Computed values

## trigonal Pb1 S3 Zn2 (P-3m1, #164)
MACE-MPA-0 (machine-learned potential) results
remark: without LO-TO splitting
highest Γ-point phonon frequency: 268 1/cm

## Cs2ZnSi (Cmcm)
PET-MAD-S 1.6 (machine-learned potential) results
remark: without LO-TO splitting
highest Γ-point phonon frequency: 351 1/cm